First-principles data

YRu2Ge2 (I4/mmm) / r²SCAN / volumetric mass density 8.213 g/cm³ / nearest-neighbor distance averaged over all atoms 2.584 Å / a-axis length 4.242 Å / cell parameter along the c axis 9.804 Å / mean Y-site bond distance (CN = 18) 3.293 Å; vs experiment: a = 4.225, c = 9.837 Å (CeAl2Ga2 type)
Ba₂As₂O₇ (Imma) / HSE / volumetric mass density 6.254 g/cm³ / nearest-neighbor distance averaged over all atoms 1.949 Å / a-axis length 7.383 Å / length of lattice vector b 10.10 Å / cell parameter along the c axis 7.644 Å / mean As-site bond distance (CN = 6) 1.900 Å
MgCd₄Te₃S₂ (Cm) / r²SCAN / volumetric mass density 5.003 g/cm³ / nearest-neighbor distance averaged over all atoms 2.614 Å / a-axis length 22.98 Å / length of lattice vector b 4.438 Å / cell parameter along the c axis 6.220 Å / conventional-cell β 105.5 degrees
SrSWO₆ (P3) / GGA-PBEsol / volumetric mass density 5.169 g/cm³ / nearest-neighbor distance averaged over all atoms 1.750 Å / a-axis length 5.322 Å / cell parameter along the c axis 5.233 Å / mean Sr-site bond distance (CN = 9) 2.733 Å
LaEuPd₆Au₄ (Immm) / GGA-PBEsol / volumetric mass density 12.61 g/cm³ / nearest-neighbor distance averaged over all atoms 2.781 Å / a-axis length 5.423 Å / length of lattice vector b 8.882 Å / cell parameter along the c axis 9.388 Å / mean Eu-site bond distance (CN = 18) 3.377 Å
ScNi4Sb (F-43m) / r²SCAN / volumetric mass density 8.316 g/cm³ / nearest-neighbor distance averaged over all atoms 2.553 Å / a-axis length 6.845 Å / mean Sc-site bond distance (CN = 16) 2.869 Å
HfTeH₂ (Pmn2₁) / r²SCAN / volumetric mass density 9.238 g/cm³ / nearest-neighbor distance averaged over all atoms 2.190 Å / a-axis length 3.606 Å / length of lattice vector b 5.436 Å / cell parameter along the c axis 5.651 Å / mean Te-site bond distance (CN = 14) 3.082 Å
Ru₂W₃CN₄ (P3m1) / r²SCAN / volumetric mass density 13.13 g/cm³ / nearest-neighbor distance averaged over all atoms 2.110 Å / a-axis length 2.878 Å / cell parameter along the c axis 14.48 Å / mean Ru-site bond distance (CN = 6) 2.301 Å
In₂Al₄P₅Bi (P3m1) / r²SCAN / volumetric mass density 4.057 g/cm³ / nearest-neighbor distance averaged over all atoms 2.428 Å / a-axis length 4.069 Å / cell parameter along the c axis 20.02 Å / mean Bi-site bond distance (CN = 4) 2.684 Å
Sc₆Ni₂RuIr₃ (C2/m) / r²SCAN / volumetric mass density 9.070 g/cm³ / nearest-neighbor distance averaged over all atoms 2.754 Å / a-axis length 8.996 Å / length of lattice vector b 6.428 Å / cell parameter along the c axis 7.113 Å / conventional-cell β 108.6 degrees
Pt₅InSi (P4/mmm) / r²SCAN / volumetric mass density 16.69 g/cm³ / nearest-neighbor distance averaged over all atoms 2.550 Å / a-axis length 3.959 Å / cell parameter along the c axis 7.099 Å / mean Si-site bond distance (CN = 8) 2.450 Å
Zn₃CdO₂S₂ (C2) / HSE / volumetric mass density 5.082 g/cm³ / nearest-neighbor distance averaged over all atoms 2.106 Å / a-axis length 11.15 Å / length of lattice vector b 5.087 Å / cell parameter along the c axis 5.164 Å / conventional-cell β 115.5 degrees
ordered SnS₀.₈Se₀.₂ (I4/mmm) / r²SCAN / volumetric mass density 5.310 g/cm³ / nearest-neighbor distance averaged over all atoms 2.872 Å / a-axis length 4.138 Å / cell parameter along the c axis 29.25 Å / mean Sn-site bond distance (CN = 6) 2.926 Å
CsLuSe₂ (P6₃/mmc) / r²SCAN / volumetric mass density 6.203 g/cm³ / nearest-neighbor distance averaged over all atoms 3.024 Å / a-axis length 4.158 Å / cell parameter along the c axis 16.66 Å / mean Se-site bond distance (CN = 3) 2.842 Å
InSe (Pnnm) / GGA-PBEsol / volumetric mass density 6.306 g/cm³ / nearest-neighbor distance averaged over all atoms 2.646 Å / a-axis length 4.461 Å / length of lattice vector b 11.08 Å / cell parameter along the c axis 4.129 Å / mean Se-site bond distance (CN = 3) 2.692 Å; vs experiment: InSe (phase not stated): density = 5560 kg/m³
SiGe (Pmma) / r²SCAN / volumetric mass density 3.915 g/cm³ / nearest-neighbor distance averaged over all atoms 2.386 Å / a-axis length 3.922 Å / length of lattice vector b 3.927 Å / cell parameter along the c axis 5.546 Å / mean Si-site bond distance (CN = 4) 2.386 Å